Calculated properties

- Ni$_{0.25}$Mg$_{0.75}$S [Fm$\bar{3}$m, no. 225], statistically disordered mixed crystal: r2SCAN meta-GGA formation energy -1.33 eV per atom
- rhombohedral β-copper(I) thiocyanate: r2SCAN meta-GGA formation energy 0.14 eV per atom
- BiScSe3 [P21/m], (10-1) surface, ending in Se over Se and Sc, from the bulk band edges: r²SCAN+rVV10 ionization energy 5.67 eV
- Au1 Rb1 Se3 U1 [Cmcm, no. 63], (010) slab, terminated by half a layer of Rb, with 2 Se beneath: r²SCAN+rVV10 filled surface states above valence top 0.12 eV, tensile surface stress averaged over directions -0.1 N/m
- cubic BaTiO3 [Pm-3m], neutral O vacancy, O-rich: r2SCAN meta-GGA (remark: Another defect let the crystal relax to a form that is 6 meV per atom lower, so the crystal is unstable at 0 K, and these numbers are for the undistorted form) unrelaxed formation energy 6.36 eV, change of net moment 0.0 μB
- Sr3Cd8Ge4 [I4/mmm], (116) surface, ending in CdGe2 over Sr3Cd6: r2SCAN meta-GGA tensile surface stress averaged over directions 1.1 N/m
- AgGaP2Se6 [P-31c], Sb on Se's site: HSE06 hybrid DFT transition level above valence band (+1/0) 0.22 eV, transition level below conduction band (+1/0) 1.14 eV, transition level above valence band (0/-1) 1.08 eV, transition level below conduction band (0/-1) 0.28 eV
- Bi1 O4 Zr1 [P$\bar{1}$, no. 2], (01$\bar{1}$) slab, O-terminated, with O and O beneath, from the bulk band edges: HSE06 hybrid DFT electron affinity 4.43 eV
- Au1 In1 S1 [P2$_{1}$/c, no. 14], interstitial indium (In$_\text{i}$), at the chemical potential limit most favorable to the defect: r²SCAN with HSE06 band edges formation energy with Fermi level at valence band top (charge +1) 1.08 eV, formation energy with Fermi level at valence band top (charge 0) 2.44 eV, formation energy with Fermi level at valence band top (charge -1) 3.95 eV
- Cu1 S2 Sc1 [P3m1, no. 156], interstitial sulfur (S$_\text{i}$): HSE06 hybrid DFT (remark: further charges may be stable) transition level above valence band (0/-2) 1.61 eV, transition level below conduction band (0/-2) 0.29 eV
- Br6 Rb2 W1 [C2/m, no. 12], (20$\bar{1}$) slab, RbBr$_{3}$-terminated, with W beneath: r²SCAN+U+rVV10 computed gap at face 1.46 eV
- monoclinic HfO2 [P21/c], La on Hf's site next to Si on Hf's site: HSE06 hybrid DFT transition level above valence band (0/-1) 1.24 eV, transition level below conduction band (0/-1) 4.45 eV